First-principles data

RPBE predicts that C at the Σ9 (114)[1-10] symmetric tilt grain boundary in fcc Rh (0.82 solute atoms per nm²) (remark: the same calculation in r2SCAN missed its lab check) has a segregation energy at the most favorable segregation site, referenced to the lowest-energy bulk Rh site (negative means segregation is favorable) of -0.45 eV.